DFT results

We ran r2SCAN+rVV10 with HSE06 band edges on the cubic PbSe(110)/orthorhombic La2TiO5(001) interface (remark: this method missed its lab check) and found that its conduction band offset Ec(film) − Ec(substrate) is -2.37 eV.
We ran DFT (r2SCAN) on CuAuSn6 (C2/m, no. 12) and found that its principal component of the electric field gradient at the gold site is 8.15 ×10²¹ V/m² and its ηQ(Au) is 0.33.
We ran hybrid DFT (HSE06) on an indium-on-yttrium antisite in YSc2In3Se6 (C2/m, no. 12) (remark: further charges may be stable) and found that its (2-/0) thermodynamic transition level above the valence band edge is 0.23 eV and its (2-/0) thermodynamic transition level below the conduction band edge is 0.50 eV.
We ran DFT (r2SCAN) on AuPuF6 (P-1, no. 2) and found that its density of states effective mass for electrons is 14 m₀, its effective density of states in the conduction band at 300 K is 1.4e+21 per cm³, its energy separation to the next conduction band of the same spin is 0.27 eV, its effective hole mass is 9.4 m₀, its hole density-of-states effective mass is 7.3 m₀ and its valence band effective density of states Nv at 300 K is 4.9e+20 per cm³.
We ran DFT (r2SCAN) on Ti5Mn4Al (P4/mmm) and found that its magnon bandwidth is 395 meV.
We ran r2SCAN+rVV10 on Hg2SnBr2 (R-3m) and found that its principal component of the electric field gradient at the mercury site is -2.76 ×10²¹ V/m², its ηQ(Hg) is 0.00, its abs(CQ) for Hg is 25.8 MHz and its highest NQR transition frequency for Hg is 12.9 MHz.
When F on P's site in BaZnPF (P4/nmm) (in the growth that favours it most) is calculated with r2SCAN with HSE06 band edges (remark: further charges may be stable), the E_f(q = +2, EF = E_VBM) is 0.53 eV and the E_f(q = +1, EF = E_VBM) is 1.31 eV.
When Ta3AlC2 (P6_3/mmc, no. 194) is calculated with HSE06+SOC, the S (undoped, τ ∝ 1/DOS, 300 K) is -8 uV/K.
We ran DFT (r2SCAN) on the 193Ir Mössbauer spectrum of Ba5IrAg2 (C2/c, no. 15) and found that its ΔEQ(Ir) is 0.98 mm/s, its principal component of the electric field gradient at the iridium site is 6.22 ×10²¹ V/m² and its ηQ(Ir) is 0.35.
When the monoclinic CaGa4O7(20-1)/rhombohedral Bi2Te3(0001) interface is calculated with r2SCAN+rVV10 with HSE06 band edges, the valence band offset Ev(film) − Ev(substrate) is -1.18 eV and the conduction band offset Ec(film) − Ec(substrate) is 3.22 eV.
We ran r2SCAN+rVV10 on EuMnBi2 (I4/mmm, no. 139) and found that its lowest plasmon excitation energy is 12.41 eV and its hyperbolic spectral bandwidth Δ(ħω) is 0.39 eV.
We ran DFT (r2SCAN) on Y3RhPt2Sn3 (P-62m, no. 189) and found that its principal component of the electric field gradient at the platinum site is 37.8 ×10²¹ V/m² and its ηQ(Pt) is 0.00.
We ran DFT (r2SCAN) on Zr3C (R-3m, no. 166) and found that its electronic density of states at the Fermi level N(EF) is 0.62 per eV per atom and its unrenormalised electronic heat capacity coefficient is 5.80 mJ/(mol K²).
We ran DFT (r2SCAN) on Fe2C2N3H3F5 (C2/c, no. 15) and found that its Néel transition temperature is 82 K, its mean-field critical temperature is 189 K, its Curie–Weiss temperature is -229 K, its magnon bandwidth is 27 meV, its spin-wave velocity along the fastest direction is 6.0 km/s and its smallest spin wave velocity is 2.4 km/s.
We ran r2SCAN+SOC on PtSi3P2 (P1, no. 1) (remark: The undoped crystal's own electrons and holes change the coefficient by 10 μV/K or more up to 10¹⁹ per cm³ at 900 K, and the second set's often at heavier doping and lower temperature too. Those values hang on the gap, and on giving electrons and holes the same relaxation time. r2SCAN usually makes a gap too narrow. HSE06 gives these bands a gap of 1.00 eV) and found that its intrinsic conductivity per unit relaxation time (σ/τ) at T = 300 K is 2.4e-06 ×10¹⁸ per Ω m s.
When Co5Pt (Amm2, no. 38) is calculated with DFT (r2SCAN), the principal component of the electric field gradient at the platinum site is -8.16 ×10²¹ V/m² and the ηQ(Pt) is 0.61.
We ran r2SCAN+U shifted to the HSE06 gap on La3MoO7 (Pmn2_1, no. 31) and found that its α_dir(589 nm) is 4.3 per μm.
When Hf3Mn2Rh (P4/mmm, no. 123) is calculated with r2SCAN+SOC, the Mn orbital magnetic moment (spin quantization axis along a) is 0.012 μB.
We ran DFT (r2SCAN) on Pd7AuGe2 (I4/mmm, no. 139) and found that its principal component of the electric field gradient at the gold site is 1.74 ×10²¹ V/m², its ηQ(Au) is 0.00, its abs(CQ) for Au is 23.1 MHz and its highest NQR transition frequency for Au is 11.5 MHz.
When holes in LuAlO3 (Pnma) is calculated with HSE06+SOC, the thermopower at 600 K for a doping level of 1e+18 cm⁻³ is 739 uV/K, the thermopower at 600 K for a doping level of 1e+19 cm⁻³ is 541 uV/K, the thermopower at 600 K for a doping level of 1e+20 cm⁻³ is 347 uV/K and the thermopower at 600 K for a doping level of 1e+21 cm⁻³ is 175 uV/K.
We ran DFT (r2SCAN) on the 197Au Mössbauer spectrum of Ag4Au4Sb (I4/mmm, no. 139) and found that its ΔEQ(Au) is -0.29 mm/s, its principal component of the electric field gradient at the gold site is -2.70 ×10²¹ V/m² and its ηQ(Au) is 0.37.
When Mg2MnVO6 (P1, no. 1) is calculated with r2SCAN+SOC, the orbital magnetic moment of manganese with spins along [−0.65 −0.04 1] is -0.005 μB and the orbital magnetic moment of vanadium with spins along [−0.65 −0.04 1] is -0.004 μB.
When Sr2Pt3AuIn4 (P-4m2, no. 115) is calculated with DFT (r2SCAN), the principal component of the electric field gradient at the gold site is 19.3 ×10²¹ V/m² and the ηQ(Au) is 0.00.
When Mg4CoSn (Immm, no. 71) is calculated with r2SCAN+SOC, the Sn orbital moment for magnetization along the b axis is 0.002 μB and the μ_orb of Sn (spins ∥ c) is 0.001 μB.